HSE run on HfSc3Zn2Al6 in R3m (remark: doubtful: it includes the strain energy of another functional's geometry) finished: energy of mixing from Sc2ZnAl3 and Hf2ZnAl3 in the R-3m structure = 12.69 meV/atom
HSE run on HfScZnAl3 in R3m (remark: doubtful: it includes the strain energy of another functional's geometry) finished: energy of mixing from Sc2ZnAl3 and Hf2ZnAl3 in the R-3m structure = 24.19 meV/atom